{"formula": "TiSi2C3", "sg": "P3m1", "case": "(11-20) surface, 6.3 Å film", "xc": "LDA", "electron affinity [eV]": 4.06}